Computed values

HSE06 gives CsRbGeCl3Br in #38 a formation enthalpy of -1.5 eV/atom.